Simulation summary

1. PrNdCl6 [P-6]: r2SCAN+rVV10 shifted to the HSE06 gap refractive index extrapolated to infinite wavelength 1.92, optical permittivity ε_opt 3.69, refractive index n (λ = 589 nm) 1.96, birefringence in the long-wavelength limit 0.037, birefringence at 589 nm 0.039, reciprocal dispersive power 36
2. RbSnSb [R3m]: r2SCAN+rVV10 shifted to the HSE06 gap refractive index extrapolated to infinite wavelength 3.16, optical permittivity ε_opt 10.0, refractive index n (λ = 589 nm) 4.03, birefringence in the long-wavelength limit 0.496, birefringence at 589 nm 1.364, optical absorption edge at 1 μm⁻¹ (direct transitions only) 1.36 eV
3. C₁₄H₁₂N₂O₃ [Cc]: r2SCAN+rVV10 shifted to the HSE06 gap refractive index extrapolated to infinite wavelength 2.00, optical permittivity ε_opt 4.01, refractive index n (λ = 589 nm) 2.28, birefringence in the long-wavelength limit 0.907, birefringence at 589 nm 1.411, optical absorption edge at 1 μm⁻¹ (direct transitions only) 2.69 eV
4. Mn₇FeO₁₀Cl₃ [Fm3̄m]: r2SCAN+U shifted to the HSE06 gap refractive index extrapolated to infinite wavelength 2.13, optical permittivity ε_opt 4.52, refractive index n (λ = 589 nm) 2.23, reciprocal dispersive power 13, optical absorption edge at 1 μm⁻¹ (direct transitions only) 3.03 eV, calculated absorption edge offset above Eg 0.10 eV